Calculations on an orthorhombic CoReTb(110) slab [Cmcm] with r2SCAN meta-GGA yield a work function φ of 2.9 eV.